| crystal | method | remark | result |
|---|---|---|---|
| Hf0.59Ti0.24Ta0.17O2.085 glass | r2SCAN with HSE06's shift | a learned potential made the glass | theoretical Tauc gap energy E_T 4.32 eV; refractive index n at λ = 633 nm 2.181 |
| Ge26Se50Te24 glass | r2SCAN with HSE06's shift | a learned potential made the glass; this method failed a lab check: Tauc gap, between like materials | theoretical Tauc gap energy E_T 1.26 eV |
| amorphous Si81P19 oxide | r2SCAN with HSE06's shift | a learned potential made the glass | theoretical Tauc gap energy E_T 7.91 eV; refractive index n at λ = 633 nm 1.481 |
| La0.94Ti0.06O1.53 glass | r2SCAN with HSE06's shift | a learned potential made the glass | theoretical Tauc gap energy E_T 4.83 eV; refractive index n at λ = 633 nm 2.085 |
| amorphous Ge30As20Sb20Te30 | r2SCAN with HSE06's shift | a learned potential made the glass; this method failed a lab check: Tauc gap, between like materials | theoretical Tauc gap energy E_T 0.378 eV |
| Si0.76B0.24OxNy glass (N/(N+O) = 0.08) | r2SCAN with HSE06's shift | a learned potential made the glass | theoretical Tauc gap energy E_T 6.87 eV; refractive index n at λ = 633 nm 1.485 |
| SiOxNy glass (N/(N+O) = 0.28) | r2SCAN with HSE06's shift | a learned potential made the glass | theoretical Tauc gap energy E_T 5.53 eV; refractive index n at λ = 633 nm 1.642 |
| Si0.55Al0.35La0.1O1.775 glass | r2SCAN with HSE06's shift | a learned potential made the glass | theoretical Tauc gap energy E_T 6.60 eV; refractive index n at λ = 633 nm 1.584 |
| Hf0.9La0.05Ta0.05O2 glass | r2SCAN with HSE06's shift | a learned potential made the glass | theoretical Tauc gap energy E_T 5.32 eV; refractive index n at λ = 633 nm 2.069 |
| Ge10P15Se35Te40 glass | r2SCAN with HSE06's shift | a learned potential made the glass; this method failed a lab check: Tauc gap, between like materials | theoretical Tauc gap energy E_T 0.925 eV |
| amorphous Ti50Zr50 oxide | r2SCAN with HSE06's shift | a learned potential made the glass | theoretical Tauc gap energy E_T 4.26 eV; refractive index n at λ = 633 nm 2.304 |
| amorphous La57Ti43 oxide | r2SCAN with HSE06's shift | a learned potential made the glass | theoretical Tauc gap energy E_T 4.64 eV; refractive index n at λ = 633 nm 2.137 |
| amorphous Sb18Ge12Ag10Se60 | r2SCAN with HSE06's shift | a learned potential made the glass; this method failed a lab check: Tauc gap, between like materials | theoretical Tauc gap energy E_T 1.39 eV |
| Si0.72P0.28O2.14 glass | r2SCAN with HSE06's shift | a learned potential made the glass | theoretical Tauc gap energy E_T 7.75 eV; refractive index n at λ = 633 nm 1.490 |
| Ti0.62Bi0.24Ta0.14O1.95 glass | r2SCAN with HSE06's shift | a learned potential made the glass | theoretical Tauc gap energy E_T 3.90 eV; refractive index n at λ = 633 nm 2.369 |
| Ti0.87Bi0.13O1.935 glass | r2SCAN with HSE06's shift | a learned potential made the glass | theoretical Tauc gap energy E_T 3.76 eV; refractive index n at λ = 633 nm 2.472 |
| Al0.76B0.18Si0.06O1.53 glass | r2SCAN with HSE06's shift | a learned potential made the glass | theoretical Tauc gap energy E_T 6.09 eV; refractive index n at λ = 633 nm 1.650 |
| Ge47S18Sb23Te12 glass | r2SCAN with HSE06's shift | a learned potential made the glass; this method failed a lab check: Tauc gap, between like materials | theoretical Tauc gap energy E_T 0.290 eV |
| amorphous Zr50La30Hf20 oxide | r2SCAN with HSE06's shift | a learned potential made the glass | theoretical Tauc gap energy E_T 5.15 eV; refractive index n at λ = 633 nm 2.138 |
| amorphous P15Ge5Te45Se35 | r2SCAN with HSE06's shift | a learned potential made the glass; this method failed a lab check: Tauc gap, between like materials | theoretical Tauc gap energy E_T 0.835 eV |
| amorphous Sb35Ge20Sn15S30 | r2SCAN with HSE06's shift | a learned potential made the glass; this method failed a lab check: Tauc gap, between like materials | theoretical Tauc gap energy E_T 0.254 eV |
| Ag5Ge17S28Se50 glass | r2SCAN with HSE06's shift | a learned potential made the glass; this method failed a lab check: Tauc gap, between like materials | theoretical Tauc gap energy E_T 1.60 eV |
| As6Se57Si37 glass | r2SCAN with HSE06's shift | a learned potential made the glass; this method failed a lab check: Tauc gap, between like materials | theoretical Tauc gap energy E_T 2.31 eV |
| Si0.4Y0.36Al0.24O1.7 glass | r2SCAN with HSE06's shift | a learned potential made the glass | theoretical Tauc gap energy E_T 6.32 eV; refractive index n at λ = 633 nm 1.727 |
| Si0.51B0.49OxNy glass (N/(N+O) = 0.46) | r2SCAN with HSE06's shift | a learned potential made the glass | theoretical Tauc gap energy E_T 4.93 eV; refractive index n at λ = 633 nm 1.673 |
| Ge50S39Si11 glass | r2SCAN with HSE06's shift | a learned potential made the glass; this method failed a lab check: Tauc gap, between like materials | theoretical Tauc gap energy E_T 0.897 eV |
| Al0.5Si0.5OxNy glass (N/(N+O) = 0.11) | r2SCAN with HSE06's shift | a learned potential made the glass | theoretical Tauc gap energy E_T 5.91 eV; refractive index n at λ = 633 nm 1.638 |
| amorphous Hf75Ta25 oxide | r2SCAN with HSE06's shift | a learned potential made the glass | theoretical Tauc gap energy E_T 5.03 eV; refractive index n at λ = 633 nm 2.110 |
| amorphous Si79B21 oxide | r2SCAN with HSE06's shift | a learned potential made the glass | theoretical Tauc gap energy E_T 8.29 eV; refractive index n at λ = 633 nm 1.465 |
| Si0.69Ti0.25B0.06O1.97 glass | r2SCAN with HSE06's shift | a learned potential made the glass | theoretical Tauc gap energy E_T 4.79 eV; refractive index n at λ = 633 nm 1.650 |
| Ge5P15S35Te45 glass | r2SCAN with HSE06's shift | a learned potential made the glass; this method failed a lab check: Tauc gap, between like materials | theoretical Tauc gap energy E_T 0.956 eV |
| Ti0.9Nb0.1O2.05 glass | r2SCAN with HSE06's shift | a learned potential made the glass | theoretical Tauc gap energy E_T 4.02 eV; refractive index n at λ = 633 nm 2.422 |